Compound  Space group  Case  Functional  Remark  Result
rutile GeO2  -  copper on the germanium site (CuGe), charge -1, spin 1, about D2h symmetry, nucleus: O with 2 Ge at 1.84 Å and 1 Cu at 1.96 Å, 1.96 Å from the atom with the most spin, mean of 2 alike  HSE06  -  p contribution to the site's PAW-sphere spin magnetisation 0.094 electrons
4H-SiC  P6_3mc  vacancy–phosphorus defect pair (VSi–PSi), in the lowest form on its migration path  r2SCAN  a rival form or path lies close; not checked against measurements  V_rel (q = +1, E_F = VBM) -9.3 Å3; relaxation volume ΔV_rel of the +1 charge state, Fermi energy at the conduction band edge -8.9 Å3
a-InGaZnO4 cooled at a rate of 3 × 10¹² K/s  -  O atom (bonded to 3 In and 1 Zn; 3.62 Å from the defect) at interstitial H (charge -1; as a hydroxyl; nearest metals Ga at 2.5 Å, Zn at 2.5 Å, In at 2.6 Å, In at 2.6 Å and Zn at 3.3 Å)  r2SCAN  not checked against measurements; a learned potential made the glass; it may ionize in a larger cell; metals trap two of the electrons, and in HSE06 such forms are almost never as stable as charge +1; without the cell's charged background, about 0.2 eV higher per unit of positive charge; with the core hole its sign may differ  O 1s binding energy shift in the initial-state approximation, relative to the O mean in the pristine film 0.71 eV; initial-state O 1s core-level binding energy shift relative to the same atom in the defect-free structure 0.01 eV
decomposition of adsorbed Mo(NH)(CO)2 to adsorbed Mo(NH)(CO) and CO over the Mo/N-terminated (001) surface of β-Mo2N  -  -  r2SCAN+rVV10//rev-vdW-DF2  the same calculation in rev-vdW-DF2 missed its lab check  transition-state energy relative to the adsorbed reactant 0.60 eV
Pd2In3  P-3m1  r2SCAN structure  HSE06 + Boltzmann transport with a constant mean free path  not checked against measurements  three-axis average of the transverse orbital MR at a field-mean free path product of 100 T nm 1.0 %; three-axis average of the transverse orbital MR at a field-mean free path product of 1000 T nm 34 %; longitudinal orbital magnetoresistance Δρ/ρ at Bℓ = 100 T nm, averaged over three axes 0.50 %; longitudinal orbital magnetoresistance Δρ/ρ at Bℓ = 1000 T nm, averaged over three axes 11 %
amorphous indium gallium zinc oxide with an atomic ratio of In:Ga:Zn = 3:1:2  -  In atom (with a share of the trapped electrons; neighbours O at 2.15, 2.27, 2.36 and 2.39 Å; nearest metal Zn at 2.91 Å; 2.65 Å from the defect) at interstitial H (charge -1; as a hydroxyl; nearest metals Zn at 2.3 Å, Zn at 2.5 Å, In at 2.6 Å, In at 2.6 Å and In at 2.9 Å)  r2SCAN  such values missed their lab check, which had only other elements; a learned potential made the glass; it may ionize in a larger cell; metals trap two of the electrons, and in HSE06 such forms are almost never as stable as charge +1  indium-115 quadrupolar coupling C_Q -201 MHz; asymmetry parameter of the nuclear quadrupole interaction 0.43
a single Rh adatom on Ru(0001), with a full layer of H in fcc hollows  -  -  RPBE  the same calculation in r2SCAN+rVV10 missed its lab check on barriers; it has partly or wholly broken a bond of the surface  hopping diffusion barrier E_hop along the lowest-barrier direction 0.413 eV
gas-phase oxidative addition Ru(C2H5)Cp(CO) + HCl → RuH(C2H5)CpCl(CO)  -  -  PBE0-D3(BJ)//ωB97X-D3(BJ)  the same calculation in ωB97M-V missed its lab check on activation energies  H(TS) − H(separated reactants) at 298 K on the singlet (S = 0) surface 29.6 kJ/mol
a 6-atom Sn cluster on α-cristobalite SiO2(101) with 4.9 F per nm²  -  lowest form found, unreacted with the surface  rev-vdW-DF2  the same calculation in r2SCAN+rVV10 missed its lab check; the program warned about an electronic state  binding energy per atom relative to free atoms (positive = bound) 2.73 eV
IrAl  Pm-3m  interstitial N, another low site, N next to 4 Al and 2 Ir, 1.50 Å from the nearest ideal Ir site  r2SCAN  the real crystal is probably full of vacancies, unlike this ideal one  lowest of the three local vibrational mode energies of N (host atoms fixed) 35 meV; N vibrational energy ħω (middle of three modes, frozen host lattice) 44 meV; ħω_max of the three N modes (fixed host) 115 meV
β-phase Si3N4(0001) with mixed surface termination, 6.0 NH2 plus 6.0 NH per nm²  -  etch step (*N)2(*NH)SiF + MeOH(g) → (*N)2SiF(OCH3)···*NH2 (MeOH adding across the Si-N back bond (to *NH)), 1.50 nm² cell  HSE06-D3(BJ)//r2SCAN+rVV10  not checked against measurements  ΔE_ads before reaction (negative if bound) -0.47 eV; energy of the product relative to the separated reactants 0.69 eV
hcp Co  P63/mmc  P on Co's site  RPBE  this method missed its lab check  lowest eigenvalue of the elastic dipole tensor (positive for lattice expansion) -1.7 eV; median of the three elastic dipole tensor eigenvalues (positive when the crystal tends to expand) -1.1 eV; P_1 (elastic dipole principal values ordered P_1 ≥ P_2 ≥ P_3, positive for dilatation of the crystal) -1.1 eV
a 3-atom Ag cluster on Cu(100)  -  lowest form found, unreacted with the surface  RPBE  the same calculation in r2SCAN+rVV10 missed its lab check  energy gain per atom on clustering of isolated adatoms (positive if clustering is favourable) 0.11 eV; energy to remove one atom from the cluster as an isolated adatom 0.19 eV; energy per metal atom referenced to the bulk phase of the metal 0.01 eV; binding energy per atom relative to free atoms (positive = bound) 2.01 eV
HfZrO4  Pc  interstitial hydrogen atom (H_i), polar orthorhombic phase, Hf and Zr in alternate (001) planes, charge -1, C1 symmetry, local vibrational mode: the 3rd highest of 3  RPBE at r2SCAN's lattice  -  harmonic mode frequency ω (96-site supercell, Brillouin zone sampled at one point) 1058 cm⁻¹
Ca4Ni4Ge3  Cmcm  r2SCAN structure, axes a < b < c  r2SCAN + Boltzmann transport with a constant mean free path  this method missed its lab check; so anisotropic that a polycrystal's value can lie far from the mean  ordinary R_H at 295 K (H ∥ a, low-field limit, negative if electron-like) -26.6 ×10⁻¹⁰ m³/C; low-field Hall coefficient R_0 for H ∥ b at T = 295 K 0.581 ×10⁻¹⁰ m³/C; normal Hall coefficient at 295 K in a weak magnetic field parallel to c (negative for n-type conduction) 7.36 ×10⁻¹⁰ m³/C; ordinary ⟨R_H⟩ (295 K, B → 0, orientation average) -6.23 ×10⁻¹⁰ m³/C
freestanding (-111)-oriented monoclinic HfO2 (P21/c) thin film with a thickness of 6 cation layers  -  bare, doped with 1 Al for Hf and 1 interstitial H per 44 Å² cell, dopants in the second cation layer  r2SCAN+rVV10  not checked against measurements; the k-mesh can miss a band edge  ionization energy of the surface near the dopants 6.89 eV; ionization potential on the side away from the dopants 6.73 eV; χ (dopant-side surface) 2.80 eV; χ (surface far from the dopants) 2.64 eV; calculated energy gap (counting any surface states) 4.09 eV
dissociative ionization of gaseous Ru(CO) by electron impact yielding Ru⁺ + CO + 2 e⁻  -  -  ωB97M-V//ωB97X-D3(BJ)  not checked against measurements; an atom's spin-orbit lowering may be too small  thermodynamic energy threshold E_thr at 0 K 8.79 eV
free-standing rutile (P42/mnm) TiO2(001) slab with 10 cation layers  -  in-plane lattice relaxed, with areas as cut, bare  r2SCAN+rVV10  the same calculation in HSE06 missed its lab check; the k-mesh can miss a band edge  ionisation energy from the bulk band edge (mean of both faces) 5.98 eV
[MoCl3(H2O)3] in water  -  octahedral, quartet  ωB97M-V/SMD//B3LYP-D4 with no outer waters  -  molybdenum–chlorine Wiberg bond order (WBO) 0.63; smallest Mo–O(water) Wiberg bond index (WBI) 0.28; maximum Mo–OH₂ Wiberg bond index 0.29
H-free a-SiO_xC_y with 9 at.% C (cell composition Si42C10O64)  -  one Kr atom  transition-state theory on r2SCAN+rVV10  not checked against measurements; the glass is a bond-switching model; uncertain by an order of magnitude or more; a real film may be far more permeable  decadic logarithm of the gas permeability coefficient in mol/(m s Pa), low-concentration limit, 200 °C, median of 5 model cells -29.0; decadic logarithm of the gas permeability coefficient in mol/(m s Pa), low-concentration limit, 400 °C, median of 5 model cells -24.6; decadic logarithm of the gas permeability coefficient in mol/(m s Pa), low-concentration limit, 900 °C, median of 5 model cells -20.2
CHC* decomposition to C2* + H* over Co/Si-terminated CoSi(100) with 13.7 atoms/nm² of predeposited silicon  -  1.17 nm² cell  RPBE//rev-vdW-DF2  the surface itself rearranges; the layer rearranges into a higher form than its reference, and a lower one may exist  activation energy of the reverse reaction from the separately adsorbed products 1.31 eV
gaseous SiCl3(dmp)  -  name: trichloro(3-dimethylaminopropyl)silane  ωB97X-D3(BJ)  -  zero-point vibrational energy 4.793 eV
Al substituting for Cu at the asymmetric 37° grain boundary (-4 -3 5)/(-1 0 1) in θ-CuAl2  -  lowest arrangement found, 3.47 antisite atoms per nm²  LAK + Landauer transport  the same calculation in r2SCAN missed its lab check on pure metals' clean boundaries  RA 0.597 fΩ m²; mean reflection coefficient for electrons arriving from the (-4 -3 5) grain 36.3 %; mean reflection coefficient for electrons arriving from the (-1 0 1) grain 36.6 %; ballistic Landauer conductance per unit area 0.6106 ×10¹⁵ S/m²
gas-phase electron-impact dissociative ionization e + ScH3 → ScH2⁺ + H + 2e  -  -  r2SCAN-D4//ωB97X-D3(BJ)  not checked against measurements; a ground state's spin is unsure  thermodynamic energy threshold E_thr at 0 K 9.63 eV